DFT results

DFT-LDA run on single-layer CuBiP2S6 with the CuInP2S6 structure, in a form with the mobile ion in the middle plane, moved towards the phosphorus, on the polar form's lattice (remark: not checked against measurements) finished: energy relative to the polar form = 194.80 meV per 10-atom cell